Calculated properties

crystal & space group & case & functional & single-grain lattice thermal conductivity κl (a axis, 100 nm grain) [W/m-K] & phonon thermal conductivity in the b direction inside one 100 nm grain [W/m-K] & grain-interior phonon thermal conductivity parallel to c at 100 nm grain size [W/m-K] \\
\hline
Mn5O8 & C2/m & at 600 K & r²SCAN+U & 3.8 & 5.5 & 5.8 \\